Simulation summary

monoclinic zinc diarsenide
functional: PBE0
calculated largest gap near EF: 1.618 eV
calculated occupied-unoccupied gap: 1.618 eV
expt.: band gap 0.92 eV

CdBa₂B₂O₆ (C2/m, no. 12), (100) slab, 12.7 Å thick
functional: PBEsol
specific surface energy: 0.73 J/m2

Ca5LaN4 (C2/m), (010) surface, 3.6 Å film
functional: WC
remark: doubtful: it includes the strain energy of another functional's geometry
specific surface energy: 1.01 J/m2

BaAgO2 (Cmmm)
functional: r2SCAN
density: 6.872 g cm⁻³
average nearest-neighbour interatomic distance: 2.306 Å
Ba–neighbour distance averaged over the 8 closest atoms: 2.816 Å

Co₈FeY₂Lu (R3m, no. 160)
functional: PBEsol
net magnetization: 0.90 μ_B/atom

RbCs₂AsF₆ (Fm3̄m, no. 225)
functional: r2SCAN+rVV10
formation energy from the elements: -2.72 eV/atom

Cu₄Ni₃Hf₂ (C2/m, no. 12)
functional: SG4
density of states within about 0.2 eV of the Fermi energy: 0.457 states/eV per atom

SnSc₃O (P4/mbm, no. 127), (100) slab, 9.2 Å thick
functional: r2SCAN+rVV10
work function φ: 2.78 eV

Mo₄WTa₅ (P4/mmm, no. 123), (110) slab, 6.8 Å thick
functional: HISS
work function φ: 4.93 eV

α-SnS (Pnma), Se substituting for S, 1 in 16
functional: r2SCAN
unit-cell edge length a: 11.40 Å
lattice constant b: 3.965 Å
lattice parameter c: 4.570 Å
average of the 3 shortest interatomic distances from the doping site: 2.755 Å
atomic volume change ΔΩ/Ω0: 0.678 %

Bi₂Lu₂Cs₂S (I4/mmm, no. 139), V_Bi[0] center, relative to the pure elements, supercell of 35 atoms
functional: AM05
remark: doubtful: it includes the strain energy of another functional's geometry
formation energy E_f: 1.98 eV

Sc4CP2 (Pbam), (100) surface, 12.9 Å film
functional: HSEsol
density of states within about 0.2 eV of the Fermi energy: 0.536 states/eV per atom

MgAg2SnTe4 (I-4), Cd substituting for Ag (site 2 of 2), 1 in 8
functional: BEEF-vdW
calculated largest gap near EF: 0.389 eV
calculated occupied-unoccupied gap: 0.000 eV

monoclinic sodium hexafluoroscandate, Cd_Sc center, site fraction 1/4
functional: r2SCAN
total magnetization of the cell: 1 μ_B
maximum site-projected spin moment: 0.200 μ_B

Co₂NiSe₄ (C2/m, no. 12), (010) slab, 5.3 Å thick
functional: r2SCAN
net magnetization: 0.15 μ_B/atom

Pd₃Ca₂Si (R3̄m, no. 166), Ge_Si center, 25% Ge doping
functional: HISS
density of states within about 0.4 eV of the Fermi energy: 0.209 states/eV per atom

chromium diboride (R3̄m, no. 166)
functional: r2SCAN
density of states within about 0.2 eV of the Fermi energy: 0.364 states/eV per atom

MoWNb₂Si₈ (Cmm2, no. 35), V_Nb[0] center (site 1 of 2), relative to the pure elements, supercell of 36 atoms
functional: r2SCAN+SOC
remark: doubtful: it includes the strain energy of another functional's geometry
formation energy E_f: 4.40 eV

Zr₂HfS₂Te₃Se (Cm, no. 8)
functional: TM
calculated Eg: 0.00 eV

WMo4S10 (Cm), sheet, 2 layers
functional: rVV10
energy of cleavage: 0.48 J/m2

Ni₂TiSc (P4/mmm, no. 123), (110) slab, 8.5 Å thick
functional: PBEsol
specific surface energy: 1.56 J/m2

MoPtNi4 (F-43m), neutral Mo-on-Ni antisite, 24-atom cell, from the pure elements
functional: MACE-MPA-0 (machine-learned potential)
formation energy E_f: 0.83 eV

PdRb₂O₂ (Cmc2₁, no. 36), (010) slab, 11.2 Å thick
functional: r2SCAN+D3(BJ)
electron affinity χ: 1.31 eV

InAg₂Mg₂ (P4/mbm, no. 127), (100) slab, 11.3 Å thick
functional: HSE06
remark: doubtful: it includes the strain energy of another functional's geometry
specific surface energy: 0.83 J/m2

YRuSi (P4/nmm), (100) surface, 10.4 Å film
functional: HISS
remark: doubtful: it includes the strain energy of another functional's geometry
specific surface energy: 1.97 J/m2

WSnS4 (Cm), sheet, 3 layers
functional: r2SCAN+rVV10
density of states within about 0.2 eV of the Fermi energy: 0.257 states/eV per atom

AuNiBa₆ (P3̄1c, no. 163)
functional: MS1
remark: doubtful: it includes the strain energy of another functional's geometry
formation energy from the elements: -0.19 eV/atom

Ir₂V (I4₁/amd, no. 141), (101) slab, 3.7 Å thick
functional: r2SCAN
net magnetization: 0.02 μ_B/atom

CoMn₂Ge (F4̄3m, no. 216), Al_Ge center, site fraction 1/8
functional: r2SCAN
remark: doubtful: the run may have ended in a false, metastable or unconverged electronic or spin state
density of states within about 0.4 eV of the Fermi energy: 0.509 states/eV per atom
spin polarisation in the vicinity of the Fermi level: -28.17 %

Pt₄Co₃W₂ (C2/m, no. 12), (110) slab, 10.3 Å thick
functional: vdW-DF2
net magnetization: 0.26 μ_B/atom

ZrIr3B4 (P63/m), Hf substituting for Zr, 25% Hf
functional: r2SCAN
unit-cell edge length a: 7.585 Å
lattice parameter c: 3.522 Å
average of the 18 shortest interatomic distances from the doping site: 2.788 Å
atomic volume change ΔΩ/Ω0: -0.222 %

SnCdPbS₃ (P3m1, no. 156)
functional: PBEsol
V/N: 23.0 Å^3/atom